LC-ωPBE-D3(BJ)/SMD//B3LYP-D4 run on H3O⁺-assisted Si–N scission of Si(OSiH3)2(NH2)-NHSiH3 (SiON cluster model) by HF in water, 3 additional explicit water molecules, 1 M preassociated etchant, associative pathway (remark: this method missed its lab check) finished: Gibbs energy of the third intermediate relative to the separated reactants (adduct, 25 °C) = -75.4 kJ/mol, Gibbs energy of the fourth transition state relative to the separated reactants (Si-N breaks, 25 °C) = -38.8 kJ/mol, Gibbs energy of the product complex relative to the separated reactants (25 °C) = -97.4 kJ/mol
ωB97M-V/SMD//B3LYP-D4 run on wet-etch step in which aqueous F⁻ breaks the Ge-Si bond of the SiGe cluster model Ge(SiH3)F2-SiH3, 3 added explicit waters, c(etchant) = 1 mol/L, along the associative path (remark: this method missed its lab check) finished: Gibbs energy of the third intermediate relative to the separated reactants (with the bond broken and a new group on the center, 25 °C) = 124.6 kJ/mol, Gibbs energy of the product complex relative to the separated reactants (25 °C) = -31.1 kJ/mol
PBE0-D3(BJ)/SMD//B3LYP-D4 run on combined attack of HF(aq) and H3O⁺(aq) that cleaves the Si–N bond in silicon nitride modeled as the cluster Si(NH2)3-NH2, 3 additional explicit water molecules, 1 M preassociated etchant, associative pathway (remark: this method missed its lab check) finished: Gibbs energy of the third intermediate relative to the separated reactants (adduct, 25 °C) = -118.4 kJ/mol, Gibbs energy of the fourth intermediate relative to the separated reactants (adduct, 25 °C) = -111.1 kJ/mol, Gibbs energy of the fourth transition state relative to the separated reactants (Si-F forms, 25 °C) = -80.2 kJ/mol, Gibbs energy of the fifth intermediate relative to the separated reactants (adduct, 25 °C) = -155.9 kJ/mol, Gibbs energy of the sixth intermediate relative to the separated reactants (adduct, 25 °C) = -157.2 kJ/mol, Gibbs energy of the fifth transition state relative to the separated reactants (Si-N breaks, 25 °C) = -127.0 kJ/mol
LC-ωPBE-D3(BJ)/SMD//B3LYP-D4 run on scission by aqueous OH⁻ of the Ge–N bond in a Ge(OH)3-NHGe(OH)3 cluster modeling the oxidized surface of germanium nitride, 3 added explicit waters, c(etchant) = 1 mol/L, along the associative path (remark: this method missed its lab check) finished: Gibbs energy of the third intermediate relative to the separated reactants (adduct, 25 °C) = 4.8 kJ/mol, Gibbs energy of the product complex relative to the separated reactants (25 °C) = -23.4 kJ/mol
DLPNO-CCSD(T)/CBS//B3LYP-D4 plus ωB97M-V/SMD solvation run on aqueous-phase silicon–oxygen bond scission by HF in silicon oxynitride modeled as the Si(NH2)3-OSiH3 cluster, 3 added explicit waters, c(etchant) = 1 mol/L, along the associative path (remark: this method missed its lab check) finished: Gibbs energy of the third intermediate relative to the separated reactants (adduct, 25 °C) = -62.5 kJ/mol, Gibbs energy of the fourth transition state relative to the separated reactants (Si-O breaks, 25 °C) = 6.8 kJ/mol, Gibbs energy of the product complex relative to the separated reactants (25 °C) = -64.1 kJ/mol
r2SCAN-D4/SMD//B3LYP-D4 run on aqueous cleavage of the Si-N bond of Si(SiH3)(NH2)2-NHSiH3 (a cluster model of silicon-rich nitride) by HF2⁻, 3 added explicit waters, c(etchant) = 1 mol/L, along the associative path (remark: this method missed its lab check) finished: Gibbs energy of the third intermediate relative to the separated reactants (adduct, 25 °C) = 13.2 kJ/mol, Gibbs energy of the fourth transition state relative to the separated reactants (H transfer, 25 °C) = 19.1 kJ/mol, Gibbs energy of the fourth intermediate relative to the separated reactants (adduct, 25 °C) = 22.4 kJ/mol, Gibbs energy of the fifth transition state relative to the separated reactants (Si-N breaks, 25 °C) = 30.9 kJ/mol, Gibbs energy of the product complex relative to the separated reactants (25 °C) = -49.2 kJ/mol
ωB97M-V/SMD//B3LYP-D4 run on aqueous-phase attack of the NH2O⁻ ion that cleaves the Si–N bond of Si(NHSiH3)3-NH2 (a cluster representing silicon nitride), 3 added explicit waters, c(etchant) = 1 mol/L, along the associative path (remark: this method missed its lab check) finished: Gibbs energy of the third intermediate relative to the separated reactants (adduct, 25 °C) = 34.8 kJ/mol, Gibbs energy of the fourth transition state relative to the separated reactants (Si-N breaks, 25 °C) = 35.3 kJ/mol, Gibbs energy of the product complex relative to the separated reactants (25 °C) = -34.2 kJ/mol
r2SCAN-D4/SMD//B3LYP-D4 run on aqueous-phase hydrolysis of the Si-Sn linkage by water in the Si(OH)3-SnH3 cluster representing SiGeSn, associative route in pure H₂O, 3 explicit waters in addition to the reactants (remark: this method missed its lab check) finished: Gibbs energy of the third intermediate relative to the separated reactants (with the bond broken and a new group on the center, 25 °C) = 31.0 kJ/mol, Gibbs energy of the fourth transition state relative to the separated reactants (Si-O breaks and H transfer, 25 °C) = 40.2 kJ/mol, Gibbs energy of the fourth intermediate relative to the separated reactants (with the bond broken and a new group on the center, 25 °C) = -7.9 kJ/mol, Gibbs energy of the fifth transition state relative to the separated reactants (H transfer, 25 °C) = 3.3 kJ/mol, Gibbs energy of the product complex relative to the separated reactants (25 °C) = -78.2 kJ/mol
ωB97M-V/C-PCM//B3LYP-D4 run on combined attack of H3PO4(aq) and H3O⁺(aq) that cleaves the Si–N bond in silicon nitride modeled as the cluster Si(NH2)2(OH)-NHSiH3, 3 additional explicit water molecules, 1 M preassociated etchant, associative pathway (remark: this method missed its lab check) finished: Gibbs energy of the third intermediate relative to the separated reactants (adduct, 25 °C) = -82.4 kJ/mol, Gibbs energy of the product complex relative to the separated reactants (25 °C) = -140.0 kJ/mol
ωB97M-V/C-PCM//B3LYP-D4 run on the aqueous cleavage of the Si-N bond of Si(NH2)2F-NHSiH3 (a cluster model of silicon nitride) by HF2⁻, 3 further explicit waters, etchant at 1 mol/L, associative path (remark: this method missed its lab check) finished: Gibbs energy of the third intermediate relative to the separated reactants (adduct, 25 °C) = 16.0 kJ/mol, Gibbs energy of the fourth transition state relative to the separated reactants (H transfer, 25 °C) = 25.7 kJ/mol, Gibbs energy of the fourth intermediate relative to the separated reactants (adduct, 25 °C) = 23.0 kJ/mol, Gibbs energy of the fifth transition state relative to the separated reactants (Si-N breaks, 25 °C) = 25.1 kJ/mol, Gibbs energy of the product complex relative to the separated reactants (25 °C) = -41.6 kJ/mol
LC-ωPBE-D3(BJ)/SMD//B3LYP-D4 run on reaction in which aqueous H2O2 retains its O–O bond while splitting the Ti–N bond of a Ti(OH)3-NH2 cluster mimicking an oxidized titanium nitride surface, extra explicit waters: 3, etchant: 1 M, path: new group binds to the metal first (remark: this method missed its lab check; includes the metal's uptake of water; the metal may hold too few waters) finished: Gibbs energy of the third intermediate relative to the separated reactants (with the bond whole and a new group other than water on the metal, 25 °C) = -48.3 kJ/mol, Gibbs energy of the fourth transition state relative to the separated reactants (Ti-N breaks, 25 °C) = 4.9 kJ/mol, Gibbs energy of the product complex relative to the separated reactants (25 °C) = -39.4 kJ/mol
r2SCAN-D4/SMD//B3LYP-D4 run on H2SO4-aided reaction of SiF3-N(SiH3)2 (SiN cluster model) with liquid water to break the Si-N bond, 3 additional explicit water molecules, 1 M preassociated etchant, associative pathway (remark: this method missed its lab check) finished: Gibbs energy of the third intermediate relative to the separated reactants (adduct, 25 °C) = -3.7 kJ/mol, Gibbs energy of the fourth transition state relative to the separated reactants (Si-O breaks and 2 H transfers, 25 °C) = 37.7 kJ/mol, Gibbs energy of the fourth intermediate relative to the separated reactants (adduct, 25 °C) = 11.5 kJ/mol, Gibbs energy of the fifth transition state relative to the separated reactants (Si-N breaks, 25 °C) = 19.5 kJ/mol, Gibbs energy of the product complex relative to the separated reactants (25 °C) = -19.2 kJ/mol
LC-ωPBE-D3(BJ)/SMD//B3LYP-D4 run on aqueous cleavage of the Si-H bond of Si(SiH3)(NH2)(OH)-H (a cluster model of silicon with nitrogen) by F⁻, 3 added explicit waters, c(etchant) = 1 mol/L, along the associative path (remark: this method missed its lab check) finished: Gibbs energy of the third intermediate relative to the separated reactants (adduct, 25 °C) = 30.1 kJ/mol, Gibbs energy of the fourth transition state relative to the separated reactants (Si-H breaks, 25 °C) = 74.7 kJ/mol, Gibbs energy of the fourth intermediate relative to the separated reactants (with the bond broken and a new group on the center, 25 °C) = 39.5 kJ/mol, Gibbs energy of the fifth transition state relative to the separated reactants (H transfer, 25 °C) = 42.6 kJ/mol, Gibbs energy of the product complex relative to the separated reactants (25 °C) = -54.9 kJ/mol
ωB97M-V/SMD//B3LYP-D4 run on Hf–O bond cleavage in Hf(OH)3-OHf(OH)3 (a cluster model of HfO2) by HF2⁻ in aqueous solution, no further explicit waters, etchant at 1 mol/L, a path on which the metal first binds the new group (remark: this method missed its lab check; a structure keeps a stray imaginary mode; includes the metal's uptake of water; the metal may hold too few waters; with so few waters the separated reactants lie too high, so the etchant seems too reactive; forms with a further bridge, which can be much lower, were left out) finished: Gibbs energy of the third intermediate relative to the separated reactants (with the bond whole and a new group other than water on the metal, 25 °C) = -118.0 kJ/mol
r2SCAN-D4/SMD//B3LYP-D4 run on hydrolysis of the Si–N bond in the silicon nitride cluster model Si(NH2)2F-NHSiH3 by water in aqueous solution, associative route in pure H₂O, 3 explicit waters in addition to the reactants (remark: this method missed its lab check) finished: Gibbs energy of the third intermediate relative to the separated reactants (adduct, 25 °C) = 10.6 kJ/mol, Gibbs energy of the fourth intermediate relative to the separated reactants (adduct, 25 °C) = -4.7 kJ/mol, Gibbs energy of the product complex relative to the separated reactants (25 °C) = -67.1 kJ/mol
ωB97M-V/C-PCM//B3LYP-D4 run on the aqueous cleavage of the Si-N bond of Si(NH2)2F-NHSiH3 (a cluster model of silicon nitride) by NH2O⁻, 3 further explicit waters, etchant at 1 mol/L, associative path (remark: this method missed its lab check) finished: Gibbs energy of the third intermediate relative to the separated reactants (adduct, 25 °C) = 0.0 kJ/mol, Gibbs energy of the fourth transition state relative to the separated reactants (H transfer, 25 °C) = 33.1 kJ/mol, Gibbs energy of the fourth intermediate relative to the separated reactants (adduct, 25 °C) = 33.7 kJ/mol, Gibbs energy of the product complex relative to the separated reactants (25 °C) = -41.4 kJ/mol
ωB97M-V/C-PCM//B3LYP-D4 run on cleavage of the Si–O bond by NH3 in water for the Si(OH)2F-OSi(OH)3 cluster model of SiO2, 3 added explicit waters, c(etchant) = 1 mol/L, along the associative path (remark: this method missed its lab check) finished: Gibbs energy of the third intermediate relative to the separated reactants (adduct, 25 °C) = 74.1 kJ/mol, Gibbs energy of the fourth transition state relative to the separated reactants (Si-O breaks, 25 °C) = 81.3 kJ/mol, Gibbs energy of the product complex relative to the separated reactants (25 °C) = 28.9 kJ/mol
ωB97M-V/SMD//B3LYP-D4 run on the aqueous cleavage of the Si-O bond of SiF3-OSi(OH)3 (a cluster model of SiO2) by HF with H3O⁺, 3 further explicit waters, etchant at 1 mol/L, its parts already together, associative path (remark: this method missed its lab check) finished: Gibbs energy of the third intermediate relative to the separated reactants (adduct, 25 °C) = 16.1 kJ/mol, Gibbs energy of the fourth transition state relative to the separated reactants (Si-O breaks, 25 °C) = 37.0 kJ/mol, Gibbs energy of the product complex relative to the separated reactants (25 °C) = 24.4 kJ/mol
r2SCAN-D4/SMD//B3LYP-D4 run on Si–N bond cleavage by F⁻ in the silicon nitride cluster model Si(NH2)F2-NHSiH3 in aqueous solution, 3 added explicit waters, c(etchant) = 1 mol/L, along the associative path (remark: this method missed its lab check) finished: Gibbs energy of the third intermediate relative to the separated reactants (adduct, 25 °C) = -23.6 kJ/mol, Gibbs energy of the fourth transition state relative to the separated reactants (Si-F forms, 25 °C) = 11.3 kJ/mol, Gibbs energy of the fourth intermediate relative to the separated reactants (adduct, 25 °C) = -23.7 kJ/mol, Gibbs energy of the fifth intermediate relative to the separated reactants (adduct, 25 °C) = -3.7 kJ/mol, Gibbs energy of the sixth transition state relative to the separated reactants (H transfer, 25 °C) = 0.1 kJ/mol, Gibbs energy of the sixth intermediate relative to the separated reactants (adduct, 25 °C) = 5.3 kJ/mol
LC-ωPBE-D3(BJ)/SMD//B3LYP-D4 run on rupture of the Si–O linkage of Si(OH)F2-OSiH3 (a molecular model of SiO2) in water on attack by HO2⁻ (whose O–O linkage stays intact), 3 added explicit waters, c(etchant) = 1 mol/L, along the associative path (remark: this method missed its lab check) finished: Gibbs energy of the third intermediate relative to the separated reactants (adduct, 25 °C) = 15.1 kJ/mol, Gibbs energy of the fourth transition state relative to the separated reactants (Si-O breaks, 25 °C) = 17.6 kJ/mol, Gibbs energy of the product complex relative to the separated reactants (25 °C) = -25.6 kJ/mol
LC-ωPBE-D3(BJ)/SMD//B3LYP-D4 run on the aqueous cleavage of the Ge-O bond of Ge(OH)F2-OGe(OH)3 (a cluster model of GeO2) by H2O2 (keeping its O-O bond), 3 further explicit waters, etchant at 1 mol/L, associative path (remark: this method missed its lab check) finished: Gibbs energy of the third intermediate relative to the separated reactants (adduct, 25 °C) = 20.3 kJ/mol, Gibbs energy of the fourth transition state relative to the separated reactants (H transfer, 25 °C) = 24.9 kJ/mol, Gibbs energy of the fourth intermediate relative to the separated reactants (adduct, 25 °C) = 21.8 kJ/mol, Gibbs energy of the fifth transition state relative to the separated reactants (Ge-O breaks, 25 °C) = 35.8 kJ/mol, Gibbs energy of the product complex relative to the separated reactants (25 °C) = 21.1 kJ/mol
LC-ωPBE-D3(BJ)/SMD//B3LYP-D4 run on NH4⁺-assisted cleavage by F⁻ of the Si–O bond in a Si(OSiH3)2F-OSiH3 cluster representing SiO2 in water, 3 additional explicit water molecules, 1 M preassociated etchant, associative pathway (remark: this method missed its lab check) finished: Gibbs energy of the third intermediate relative to the separated reactants (adduct, 25 °C) = 55.5 kJ/mol, Gibbs energy of the fourth intermediate relative to the separated reactants (adduct, 25 °C) = 53.7 kJ/mol, Gibbs energy of the fourth transition state relative to the separated reactants (Si-O breaks, 25 °C) = 65.6 kJ/mol, Gibbs energy of the product complex relative to the separated reactants (25 °C) = 23.9 kJ/mol
PBE0-D3(BJ)/SMD//B3LYP-D4 run on the aqueous oxidation of the Ge-Si bond of Ge(OH)3-SiH3 (a cluster model of SiGe) by H2O2, 3 further explicit waters, etchant at 1 mol/L, multistep oxidation (remark: this method missed its lab check) finished: Gibbs energy of the third intermediate relative to the separated reactants (with the bond broken and nothing in its place, 25 °C) = 33.2 kJ/mol, Gibbs energy of the fourth intermediate relative to the separated reactants (with the bond broken and nothing in its place, 25 °C) = -12.6 kJ/mol, Gibbs energy of the fifth transition state relative to the separated reactants (Ge-O forms, O-O breaks and H transfer, 25 °C) = 65.1 kJ/mol, Gibbs energy of the product complex relative to the separated reactants (25 °C) = -412.3 kJ/mol
r2SCAN-D4/SMD//B3LYP-D4 run on reaction in which aqueous H2O2 retains its O–O bond while splitting the Hf–N bond of a Hf(OH)3-NH2 cluster mimicking an oxidized hafnium nitride surface, extra explicit waters: 3, etchant: 1 M, path: new group binds to the metal first (remark: this method missed its lab check; includes the metal's uptake of water; the metal may hold too few waters) finished: Gibbs energy of the third intermediate relative to the separated reactants (with the bond whole and a new group other than water on the metal, 25 °C) = -146.3 kJ/mol, Gibbs energy of the fourth transition state relative to the separated reactants (Hf-N breaks, 25 °C) = -95.8 kJ/mol, Gibbs energy of the product complex relative to the separated reactants (25 °C) = -125.7 kJ/mol